DFT results

With SG4, we obtain for Pb substituting for Al in Zr5AlSn3 [P63/mcm] (1 in 4) a density of states within about 0.4 eV of the Fermi level of 0.639 states/eV per atom.

Calculations on tetragonal ScPdIn5 [P4/mmm] with LDA yield a density of states within about 0.4 eV of the Fermi level of 0.422 states/eV per atom.

Calculations on pyrochlore In2Ir2O7 with GGA-PBEsol yield a density of states within about 0.4 eV of the Fermi level of 0.619 states/eV per atom, a shear modulus (Hill average) of 92.04 GPa, a Young's modulus (Hill average) of 240.0 GPa, an elastic constant C11 of 333.4 GPa, an elastic constant C12 of 139.3 GPa and an elastic constant C44 of 88.86 GPa.

Calculations on Al incorporated on the Pt sublattice (site 3 of 3) in orthorhombic La4Pt3Cu [Pmm2] (site fraction 1/12) with HSE03 yield a density of states within about 0.4 eV of the Fermi level of 0.701 states/eV per atom.

With HISS, we obtain for Pb incorporated on the Mg sublattice (12-fold site) in tetragonal magnesium germanide [P4/nmm] (site fraction 1/16) a density of states within about 0.4 eV of the Fermi level of 0.191 states/eV per atom.

With GGA-PBEsol, we obtain for Ni incorporated on the Ag sublattice (site 3 of 4) in trigonal Ag2Cu3In [P3m1] (site fraction 1/16) a density of states within about 0.4 eV of the Fermi level of 0.329 states/eV per atom.

With rVV10, we obtain for a neutral Se-site vacancy (next to 3 Mo) in hexagonal NbMo3S4Se4 [P-6m2] (supercell of 36 atoms) a density of states within about 0.4 eV of the Fermi level of 0.321 states/eV per atom.

With r²SCAN, we obtain for a neutral As-on-In antisite (site 3 of 4) in In4Al2N5As [Cm] (36-atom cell) a density of states within about 0.4 eV of the Fermi level of 0.078 states/eV per atom.

Calculations on Mn incorporated on the vanadium sublattice in hexagonal trivanadium tetrasulfide [P63/m] (site fraction 1/12) with r²SCAN (remark: doubtful: the cells may be in different spin or electronic states, so their differences needn't come from the stated change) yield a density of states within about 0.4 eV of the Fermi level of 0.570 states/eV per atom.

Calculations on Bi incorporated on the Pt sublattice (site 1 of 2) in Ni3Ti-type TiPt3 (site fraction 1/24) with r2SCAN+SOC yield a density of states within about 0.4 eV of the Fermi level of 0.572 states/eV per atom.

With HSE, we obtain for Al incorporated on the Ge sublattice in tetragonal Hf2Ge [I4/mcm] (site fraction 1/8) a density of states within about 0.4 eV of the Fermi level of 0.344 states/eV per atom.

With MS2, we obtain for orthorhombic ordered Nb3Al0.5Ga0.5C [Amm2] a density of states within about 0.4 eV of the Fermi level of 0.441 states/eV per atom.

Calculations on trigonal Mo3SnS6Se2 [P3m1] with HSE (remark: doubtful: the average over energy may be far from the value at the Fermi level itself, and can even change the other way) yield a density of states within about 0.4 eV of the Fermi level of 0.033 states/eV per atom.

With GGA-PBEsol, we obtain for O substituting for N (next to 5 Hf and 1 Ti) in Hf2TiN3 [P21/m] (1 in 12) a density of states within about 0.4 eV of the Fermi level of 0.358 states/eV per atom.

With GGA-PBEsol, we obtain for a neutral Zn-site vacancy (next to 10 Zn) in triclinic SrAuZn11 [P-1] (supercell of 26 atoms) a density of states within about 0.4 eV of the Fermi level of 0.362 states/eV per atom.

Calculations on Ga incorporated on the Si sublattice (site 3 of 3) in monoclinic Y2Ir3Si5 [C2/c] (site fraction 1/20) with HSE (remark: doubtful: the cell isn't fully relaxed) yield a density of states within about 0.4 eV of the Fermi level of 0.272 states/eV per atom.